At the DFT (PBEsol) level, Zr₂CSi (0 1 0) (Pmc2₁) (5.0 Å slab) shows a mean nearest-neighbour (NN) spacing of 2.314 angstrom, a distance between the top and bottom atomic planes of the slab of 3.886 angstrom and a min. internuclear distance of 2.207 angstrom.
At the r2SCAN meta-GGA level, the (11-20) surface of LiGaAsI (R3m) (8.3 Å film) shows an EA of 3.6 eV.
According to rigid-ion Morse (force field), Zn₃MgO₄ (0 1 0) (Cm) (8.2 Å slab) has a surface energy of 1.3 J/m2.
At the PET-OMAD-S (machine-learned potential) level, hexagonal cesium magnesium chloride (11-20) (14.9 Å slab) shows a surface energy of 0.1 J/m2.
At the DFT (PBEsol) level, Fe2Co (Fmmm) shows a magnetic moment of 2.2 μB per atom.
At the DFT (PBE) level, W₃MoSe₂Te₆ (Pmm2) shows an electron effective mass of 0.59 m0.
At the DFT (PBEsol) level, Zn₂CdMgO₄ (P3m1) shows a mh* (harmonic average over directions) of 0.490 m0, a shear modulus (VRH average) of 30.70 GPa, a modulus of elasticity (Hill average) of 85.25 GPa, an elastic stiffness c11 of 170.3 GPa and an elastic stiffness c12 of 104.2 GPa.
At the HSEsol level, a two-dimensional crystal of TiAsI (P3m1) (layer number N = 1) (remark: doubtful) shows an EA of 4.6 eV.
At the DFT (PBEsol) level, the (110) surface of SnGe (F-43m) (4.3 Å film, hydrogen-capped) shows an ionization potential of 4.9 eV.
At the TPSS level, a neutral Li interstitial in Sn3Ge3N8 (R-3m) (28-atom cell) shows a calculated largest energy gap near the Fermi level of 0.507 eV and a calculated HOMO-LUMO gap of 0.000 eV.
At the DFT (PBEsol) level, a neutral Mg-on-Zn antisite in MgZnO2 (R-3m) (32-atom cell) shows a calculated largest energy gap near the Fermi level of 2.180 eV and a calculated HOMO-LUMO gap of 2.180 eV. In the lab, Mg0.5Zn0.5O (alloy) shows a band gap of 4.5 eV (film, metastable solid solution).
At the PBE+rVV10L level, a thin (10-10)-oriented layer of niobium nitride (≈10-Å-thick layer) shows a vacuum work function of 3.8 eV.
According to DFT (PBEsol), the (100) surface of WMnCo2P2 (Pmn21) (3.5 Å film) has a mean nearest-neighbour (NN) spacing of 2.300 angstrom, a distance between the top and bottom atomic planes of the slab of 2.323 angstrom and a min. internuclear distance of 2.217 angstrom.
According to DFT (PBEsol), Be₂Na₂O₃ (0 0 1) (P2₁/c) (12.3 Å slab) has an ionization potential of 4.7 eV.
According to DFT (PBE), Sb substituting for Sn in TiSnO4 (I-4m2) (1 in 5) has an energy of substitution of 1.5 eV.
According to MACE-MPA-0 (machine-learned potential), Al₂CoRu (1 1 0) (P4/mmm) (6.2 Å slab) has a surface energy of 2.1 J/m2.